Computed values

We ran mBEEF on MoV [Cmmm] and found that its calculated bandgap is 0.00 eV.